With r²SCAN molecular dynamics, we obtain for one impact of a neutral 25 eV Ar atom on AlN(0001) with every top Al capped, three quarters by NH2 and one quarter by NH3 (vertical incidence, aimed 0.1 Å from the highest Al, line passing 0.75 Å from an H at z = +0.6 Å and 0.90 Å from an H at z = +0.5 Å (z up from the top), slab 0 K) (remark: the total energy wasn't well conserved; one trajectory, not a mean) a maximum recoil energy of any N target atom of 4.18 eV, a maximum recoil energy of any Al target atom of 9.06 eV and a maximum recoil energy of any H target atom of 1.81 eV.